First-principles data

At the PBE0-D3(BJ)//ωB97X-D3(BJ) level, I atom loss from gaseous SnFI to form SnF (remark: not checked against measurements) shows a bond cleavage energy at 0 K of 2.84 eV.
At the PBE0-D3(BJ)//ωB97X-D3(BJ) level, the gas-phase dissociation BMe2 → BMe + CH3 (remark: not checked against measurements) shows a bond cleavage energy at 0 K of 3.45 eV.
According to r2SCAN-D4//ωB97X-D3(BJ), F atom loss from gaseous GeFBr3 to form GeBr3 (remark: not checked against measurements) has a bond cleavage energy at 0 K of 4.84 eV.
At the PBE0-D3(BJ)//ωB97X-D3(BJ) level, the gas-phase dissociation C6H6 → Ph + H (parent molecule: benzene) (remark: not checked against measurements) shows a bond cleavage energy at 0 K of 4.65 eV.